At the DFT-PBEsol level, a (10-10)-oriented slab of Ta2NbN3 (about 9 Å thick (on the ordered crystal's own axes), with P for the outermost N) shows a density of states within about 0.2 eV of the Fermi level of 0.444 states/eV per atom.

According to PBE+D3(BJ), Bi2Sb2Se3STe2 (Pm, monoclinic) has a mean electron mass of 0.15 electron masses.

According to DFT-PBEsol, the (11-20) surface of α-Ti (P63/mmc) (8.8 Å film) has a work function of 2.62 eV. In experiments on Ti (P63/mmc), the work function is 4.09 eV (thermionic emission).

At the DFT-PBEsol level, a S-on-N substitution (S_N) (next to 2 Mo and 4 Ti) in Ti4MoN5 (C2/m, monoclinic) (1 in 15) shows a substitution energy of 2.41 eV.

According to r²SCAN+rVV10, a Bi-on-Sn substitution (Bi_Sn) in SnO (Pmn2_1, orthorhombic) (6.25% Bi) (remark: doubtful: it relaxed to a cell whose proportions differ from the given one's by over 8%) has a calculated widest gap near the Fermi level of 1.408 eV and a calculated gap between filled and empty levels of 0.000 eV. As measured, undoped SnO (P4/nmm) has a band gap of 0.7 eV (indirect, approximate).

At the DFT-PBE level, a neutral vacancy on the O sublattice (V_O) (next to 4 Cr) in a sheet of Cr3AlO4Cl4 (24-atom cell) (remark: doubtful) shows an ionization potential of 5.74 eV.

According to DFT-PBE, WMo2ReSe8 (Pmm2, orthorhombic) (remark: doubtful: it includes the strain energy of another functional's geometry) has an energy of formation of -0.49 eV per atom.

According to PET-OMat-S (machine-learned potential), Sc2AlIn3N6 (P2/m, monoclinic) has an energy of formation of -0.64 eV per atom.

According to DFT-r2SCAN, Ga2BAs3 (P3m1, trigonal) has an energy of formation of -0.15 eV per atom.

According to DFT-r2SCAN, a sheet of WSTe (P63mc) (2 layers) (remark: doubtful) has an electron affinity of 3.01 eV.

According to MS2, a neutral vacancy on the F sublattice (V_F) in rutile MnF2 (P4_2/mnm, tetragonal) (24-atom cell) has a calculated widest gap near the Fermi level of 1.014 eV and a calculated gap between filled and empty levels of 0.408 eV. In experiments on undoped MnF2 (rutile, P42/mnm), the band gap is 9.0 eV.

At the DFT-PBE level, a neutral In-on-As antisite in In2Ga2P3As (Pmm2) (32-atom cell) shows a calculated gap between filled and empty levels of 0.064 eV.

According to DFT-r2SCAN, the (001) face of PtPdGeSi (P2_1/m, monoclinic) (18.2 Å film) (remark: doubtful: it includes the strain energy of another functional's geometry) has a surface energy of 1.08 J/m².

At the WC level, Pd4Pt2Si3 (Amm2, orthorhombic) (remark: doubtful: it includes the strain energy of another functional's geometry) shows an energy of formation of -0.73 eV per atom.

At the DFT-PBE level, a (10-10) film of SnCu (about 7 Å thick, with Al for the outermost Sn) shows a work function of 4.24 eV.

At the PBE+D3(BJ) level, an atomically thin sheet of 4H-PbI2 (P6_3mc, hexagonal) (1 layer) shows an electron affinity of 3.74 eV.

At the RPBE level, the (110) face of PbSnTe2 (P4/mmm, tetragonal) (19.4 Å film) shows an ionization potential of 4.17 eV.

According to DFT-PBEsol, the (11-20) face of α-GeTe (4.2 Å film) has an electron affinity of 4.08 eV. Experimentally, GeTe (R3m) has an electron affinity of 4.2 eV (2e+20 carriers per cm³, from Al-Al2O3-GeTe junction, tunnelling).

At the DFT (LDA) level, B2 FeRh shows a density of states within about 0.4 eV of the Fermi level of 1.288 states/eV per atom, a spin polarisation near the Fermi level of -39.94 % and a largest spin moment on one atom of 3.010 μB. Experiment gives it an ordered moment of 3.3 μB (CsCl type, for Fe, antiferromagnetic state, low temperature, near-equiatomic).

According to PBE+D3(BJ), an atomically thin sheet of YCl (R-3m, rhombohedral) (1 layer) has a mean distance to the nearest neighbour of 2.766 Å, a height between the outermost atoms of 6.370 Å and a lattice constant a of 3.681 Å.

At the DFT-r2SCAN level, the (11-20) face of LiAlPI (R3m, rhombohedral) (4.2 Å film) (remark: doubtful: it includes the strain energy of another functional's geometry) shows a surface energy of -0.46 J/m².

According to r²SCAN0, a neutral In antisite on the P site (In_P) in ordered InP0.5As0.5 (R3m, rhombohedral) (under +3% of biaxial strain in the (0001) plane ({111} on the underlying cubic axes), 28-atom cell) has a calculated widest gap near the Fermi level of 1.290 eV and a calculated gap between filled and empty levels of 1.290 eV.

According to optB88-vdW, a sheet of ZrSeTe (P3m1) (3 layers) has a density of states within about 0.2 eV of the Fermi level of 0.241 states/eV per atom.

According to DFT-PBE, Pb substituting for Fe in Bi2FeAlO6 (R3) (1 in 4) (remark: not the ground state) has a net spin moment of the cell of 14 μB and a largest spin moment on one atom of 4.028 μB.

At the DFT-PBE level, ordered Si0.25Ge0.75C (P-43m, cubic) shows a density of 5.192 g/cm³, a mean distance to the nearest neighbour of 1.941 Å, a lattice constant a of 4.548 Å, a mean distance from Si to its 4 nearest neighbours of 1.912 Å and a mean distance from Ge to its 4 nearest neighbours of 1.989 Å.

According to DFT-PBE, an As-on-S substitution (As_S) in ordered ZnS0.5Se0.5 (Pmn2_1, orthorhombic) (25% As) has a lattice constant a of 3.980 Å, a lattice constant b of 7.800 Å, a lattice constant c of 5.704 Å, a mean distance from the doped site to its 4 nearest neighbours of 2.430 Å and a change in volume per atom of 1.774 %.

At the DFT-PBEsol level, the (110) surface of RuNiAl2 (P4/mmm) (4.2 Å film) shows a density of states within about 0.2 eV of the Fermi level of 0.754 states/eV per atom.

According to DFT-r2SCAN, Sn3SiGe8 (P31m, trigonal) has a volume of 25.5 Å³ per atom.

At the PBE+D3 level, the (010) face of ordered Ga0.5Al0.5N (Cm, monoclinic) (4.7 Å film) (remark: doubtful: it includes the strain energy of another functional's geometry) shows a surface energy of 2.36 J/m².

At the DFT-PBEsol level, a neutral P-on-In antisite (next to 1 N) in In2NP (R3m) (28-atom cell) (remark: doubtful: the average over energy may be far from the value at the Fermi level itself, and can even change the other way) shows a density of states within about 0.4 eV of the Fermi level of 0.127 states/eV per atom.

According to DFT-HSE06, a sheet of O1-CoO2 (P-3m1) (1 layer) has a net moment of 0.33 μB per atom.

At the SevenNet-0 (machine-learned potential) level, an As-on-S substitution (As_S) in 2H-TaS2 (P6_3/mmc, hexagonal) (1 in 16) (remark: doubtful: it includes the strain energy of another functional's geometry) shows a substitution energy of 1.25 eV.